Formula	Symmetry	System	Theory	Remark	Result
CHCO* → CHC* + O* on Rh(111) precovered with 6.0 O/nm²	-	1.01 nm² cell	r2SCAN+rVV10//rev-vdW-DF2	the same calculation in rev-vdW-DF2 missed its lab check on clean surfaces' barriers; the barrier may be too high, as the path starts above the reactants' lowest state; the layer rearranges into a higher form than its reference, and a lower one may exist; the slab's lower magnetic state isn't used	transition-state energy relative to the adsorbed reactant 2.56 eV; activation energy of the reverse reaction from the separately adsorbed products 1.73 eV; TS energy shift, covered minus clean surface, gas-referenced 1.28 eV
GeH4 adsorbed on bare Co(0001)	-	coverage 1.19 per nm², reacted: split into GeH (on Co) and 3 × H (on Co), 3 Ge-H bonds opened	r2SCAN+rVV10	-	shortest adsorbate–surface Ge–Co distance 2.28 Å; shortest adsorbate–surface H–Co distance 1.67 Å
CuAl2	I4/mcm	randomly distributed Al vacancies, 11.9 per 100 lattice sites, or 18% of the Al sites, atoms at rest, averaged over directions	r2SCAN + Kubo-Greenwood on PBEsol geometries	not checked against measurements; the lattice partly rebuilt itself on relaxing; a cell changed shape, which a film might not allow	residual resistivity ρ0 43.0 μΩ cm; residual resistivity per unit defect concentration 3.6 μΩ cm per % of sites
wurtzite GaN	-	substitutional Mg impurity at the Ga site (Mg_Ga), in its lowest form at each charge	DD-r2SCAN	not checked against measurements	algebraically smallest eigenvalue of Pij, the elastic dipole tensor, in the -1 charge state with EF at the valence-band edge (positive if the crystal expands) 3.5 eV; intermediate principal value of the elastic dipole tensor (positive = expansive) for charge state -1, Fermi level at the VBM 3.5 eV; P1 in the -1 charge state for EF = Ev (elastic dipole principal values ordered P1 ≥ P2 ≥ P3, positive for dilatation of the crystal) 5.1 eV
a-HfO2 (6.7 OH/nm²)	-	surface Hf atom (bonded to 6 O, and to Cl of the adsorbate; 3.1 Å below the adsorbate-free surface's top heavy atom) beside the adsorbed product of the step O-H* + HfCl4 → O-HfCl3* + HCl, coverage 0.84 per nm²	PBEsol ΔSCF on r2SCAN+rVV10 geometries	its lab check passed, but had no case like this; one small patch, and a learned potential made the glass; its calibration, in a metal, may not carry over; the product may have lower forms; less sure for a transition metal in a compound	EB(Hf 4f7/2) (adsorbate-free surface E_vac = 0, calibrated to one experimental line) 20.67 eV
Cl⁻ formation via the gas-phase ion-pair process AgCl + e → Cl⁻ + Ag⁺ + e	-	-	r2SCAN-D4//ωB97X-D3(BJ)	not checked against measurements	Eth (thermochemical, 0 K) 7.40 eV
CH2C(O)CHC(C)O* → CH2C(O)CHCC* + O* on Ru(10-11)	-	-	harmonic transition-state theory on r2SCAN+rVV10//rev-vdW-DF2	the same calculation in rev-vdW-DF2 missed its lab check on barriers	log₁₀ of the forward rate constant kf (s⁻¹) at 200 °C 2.4; log₁₀ of the forward rate constant kf (s⁻¹) at 300 °C 4.4; log₁₀ of the forward rate constant kf (s⁻¹) at 400 °C 5.8; log10 of the reverse rate coefficient in s⁻¹ per surface site at 300 °C, for unit coverages of the reacting species -3.1
low-density amorphous InGaZnO4 (4.75 g/cm³)	-	O atom (bonded to 3 Ga; 3.65 Å from the defect) at interstitial H (charge +1; as a hydroxyl; nearest metals Zn at 2.6 Å, In at 2.6 Å, In at 2.7 Å, Ga at 3.3 Å and Ga at 3.6 Å)	r2SCAN	not checked against measurements; a learned potential made the glass; includes a lasting rearrangement of the glass; without the cell's charged background, about 0.2 eV higher per unit of positive charge; with the core hole its sign may differ	initial-state O 1s core-level binding energy shift relative to the O average in the defect-free film 0.79 eV; change in the atom's initial-state O 1s binding energy on introducing the defect -0.07 eV
hydroxylated α-Al2O3(0001), with 15.3 bridging OH per nm²	-	Si atom (in C8H11O2Si; bonded to 2 O and C, and to O of the surface) of the adsorbed product of the step O-H* + SiPh(OMe)3 → O-SiPh(OMe)2* + MeOH, coverage 0.73 per nm²	r2SCAN on r2SCAN+rVV10 geometries	the product may have lower forms	initial-state Bader charge of Si (no core hole) 3.11 e; Bader charge of Si with the core hole (hole charge included) 2.99 e; core-hole-induced increase in the adsorbate's Bader electron count (overestimates CT) 0.27
zinc-blende BN	-	substitutional La impurity at the B site (La_B), in the growth that favours it most, with chemical potentials relative to the elements of -2.55 eV for La and -1.6 eV for B	r2SCAN with HSE06 band edges	not converged with the cell's size; not checked against measurements	formation energy in the +1 charge state with the Fermi level at the valence band maximum 13.85 eV; formation energy in the 0 charge state with the Fermi level at the valence band maximum 15.09 eV; formation energy ΔEf with the Fermi level at the center of the bandgap 15.09 eV
GaCl3-adsorbed α-quartz SiO2 (0001) surface, 9.7 geminal silanol groups/nm²	-	coverage 0.70 per nm², intact	r2SCAN+rVV10	this method missed its lab check; counts from the monomer, though the vapour can be largely dimers	adsorption energy E_ads (negative = exothermic) -1.26 eV
AlN	P63mc	ordered alloy with C substituting for 1 of 8 N atoms, wurtzite structure, neutral Al8N7C cell of symmetry Cm, in shear on (10-10) along [-12-10], other stresses relaxed	PBEsol	the magnetic moment jumps along the path; the cell distorts with no load, and only one orientation of that was followed	shear component of the Cauchy stress at an imposed shear strain of 21% 13.6 GPa; shear component of the Cauchy stress at an imposed shear strain of 22.8% 13.6 GPa; shear component of the Cauchy stress at an imposed shear strain of 24.5% 13.0 GPa